DFT-PBEsol gives Cd6MgZnS6Se2 (#42) (biaxially strained by +2.4% in the (010) plane) an effective mass of electrons of 0.12 mₑ.
r²SCAN+D3(BJ) predicts that W3MoSe6Te2 (#25) has an effective mass of electrons of 0.59 mₑ.
DFT-PBEsol gives RbKCu4Cl4I2 (Pm) (+3% biaxial strain in the (100) plane) an effective mass of electrons of 0.36 mₑ.
LMBJ predicts that CsGaCdCl6 (#149) (remark: doubtful) has an effective mass of electrons of 2.63 mₑ.
rev-vdW-DF2 predicts that HfPtS4 (#1) (remark: doubtful) has an effective mass of electrons of 0.78 mₑ.
DFT-r2SCAN predicts that K4Cu2AsSb (#38) (under uniaxial strain of -1% in the [100] direction) has an effective mass of electrons of 0.39 mₑ.
r²SCAN+rVV10 predicts that Li2ThBi2 (#164) (pressure: 3 GPa) has an effective mass of electrons of 0.36 mₑ.
DFT-PBEsol gives Yb4P2O (#139) an effective mass of electrons of 0.18 mₑ.
DFT-r2SCAN gives Ga4AlAsP4 (#44) (sheared by +2.25% between the [100] and [010] axes) (remark: doubtful) an effective mass of electrons of 0.36 mₑ.
DFT-r2SCAN gives BaRhO6I (#149) (pressure: 10 GPa) (remark: doubtful: two programs disagree under PBEsol) an effective mass of electrons of 1.20 mₑ.
HLE17 predicts that YTaN2O (#46) has an effective mass of electrons of 0.48 mₑ.
DFT-r2SCAN predicts that LiCaLuF6 (P3) (-0.8% uniaxial strain along [1-100]) (remark: doubtful: the differences between the cells may be largely numerical noise or rounding) has an effective mass of electrons of 0.58 mₑ.